Calculated properties

[HSE06 hybrid DFT] CdZn6S7 (No. 160), [11-20], [0001] shear strain component = +5.4% (remark: without LO-TO splitting): top optical phonon = 345 cm-1
[HSE06 hybrid DFT] L10 AuCu (No. 123), uniaxially strained by -0.8% along [001] (remark: doubtful: the k-mesh, or the interpolation on it, may be too coarse): energy relative to the unstrained cell = 0.478 meV/atom, uniaxial stress, positive in tension = -0.847 GPa